ωB97M-V/SMD//B3LYP-D4 predicts that the third intermediate in the aqueous cleavage of the Zn-O bond of Zn(OH)(H2O)2-OZn(OH)(H2O)2 (a cluster model of an oxide of In, Ga, Zn or Sn, such as IGZO or ITO) by two HF (3 further explicit waters, etchant at 1 mol/L, its parts already together, a path on which the metal first binds the new group; at this point: with the bond whole and a new group other than water on the metal) has a Wiberg bond order between the central Zn and the leaving O of 0.08, an IAO-derived charge of the zinc center of 1.57 e and a net atomic charge of the leaving O from IAO population analysis of -0.81 e.
RPBE//rev-vdW-DF2 predicts that the elementary step H2O* ⟶ OH* + H* on a Ru(0001) surface precovered with 2,3-dimethylbutadiene at 1.3 nm⁻² (1.59 nm² cell, dmbd: 2,3-dimethylbutadiene) has an Ea from the adsorbed reactant of 0.75 eV and a transition-state energy relative to the separately adsorbed products of 1.04 eV.
HSE06 ΔSCF gives an N atom (bonded to 1 H at 1.01 Å and 3 Ga at 1.95 to 1.96 Å; bonded to the added H; 6.2 Å into the GaN from the interface at the N face (000-1) of GaN) at interstitial H (charge +1; 5.2 Å into the GaN from the interface at the N face (000-1) of GaN) in a stack of Si3N4 on polar-face GaN (remark: atoms' shifts narrowly missed their lab check; one small model of the interface) a N 1s XPS chemical shift relative to the average binding energy inside defect-free GaN of 1.32 eV.
G0W0@ωB97X-D3(BJ)//ωB97X-D3(BJ) predicts that gaseous PbBr2 (name: lead dibromide) (remark: not checked against measurements) has an ionization energy of occupied level 2, counted from the highest, degenerate levels grouped of 10.1 eV, an ionization energy of occupied level 3, counted from the highest, degenerate levels grouped of 10.3 eV, an ionization energy of occupied level 4, counted from the highest, degenerate levels grouped of 10.8 eV, an ionization energy of occupied level 5, counted from the highest, degenerate levels grouped of 11.1 eV, an ionization energy of occupied level 6, counted from the highest, degenerate levels grouped of 11.7 eV and an ionization energy of occupied level 7, counted from the highest, degenerate levels grouped of 16.7 eV.